## the reaction Mo(PhEt)2* → Mo(cyclo[C(CHCH3)CHCHCHCHCH])(PhEt)* + H* on Mo(321) precovered with 0.6 PhEt per nm², 1.67 nm² cell, PhEt: ethylbenzene
rev-vdW-DF2 results
C-H separation at the saddle point for the dissociating bond: 1.57 Å
transition-state imaginary-mode wavenumber with immobile slab atoms, sign dropped: 946 cm⁻¹
q$_{ads}$(TS), net Bader charge: -1.92 e
ZPVE correction to the forward barrier height: -0.16 eV